{"compound": "reaction Ru(Me-amd)2(CO)2* + O* → Ru(CH3NC(CH3)NCH2)(Me-amd)(CO)2* + OH* on Ru(10-11)", "system": "Me-amd: N,N'-dimethylacetamidinate", "method": "optB88-vdW//rev-vdW-DF2", "remark": "this method puts whole depositions too far uphill", "reaction energy with each species adsorbed separately [eV]": 0.14}